Calculated properties

Within r2SCAN, TaCoGa [P-6m2] is found to have a Ta 5d partial density of states at the Fermi level per eV per Ta atom of 0.69, a Co 3d partial density of states at the Fermi level per eV per Co atom of 0.66, a Ga 4s partial density of states at the Fermi level per eV per Ga atom of 0.017 and a Ga 4p partial density of states at the Fermi level per eV per Ga atom of 0.19.
C11H9ClN4O4 [P-1] was studied in r2SCAN+rVV10 shifted to the HSE06 gap, where its index of refraction at 589 nm along a principal axis tilted 23° from b equals 1.64, its principal refractive index at 589 nm (41° from a) equals 1.89 and its 589 nm index of refraction with vibration direction nearly normal to (001) equals 2.08.